Computed values

r²SCAN gives Ca₁₆TiSi₇O₃₂ in #1 a mass per unit volume of 3.34 g/cm³, an energy relative to competing phases of 23 meV/atom and a cohesive energy of 6.20 eV per atom.
r²SCAN predicts that La31Y in Pm-3m has a mass per unit volume of 6.19 g/cm³, a cohesive energy of 3.92 eV per atom and a D(E_F) of 1.92 per eV per atom.
r²SCAN gives Na₃Ba₉Pd₂ in #164 a mass per unit volume of 3.33 g/cm³, an energy relative to competing phases of 14 meV/atom, a cohesive energy of 2.33 eV per atom and a D(E_F) of 0.82 per eV per atom.
r²SCAN+rVV10 predicts that SrZnBi₂ in #139 has a mass per unit volume of 8.10 g/cm³, an energy relative to competing phases of 18 meV/atom, a cohesive energy of 2.72 eV per atom and a D(E_F) of 0.16 per eV per atom.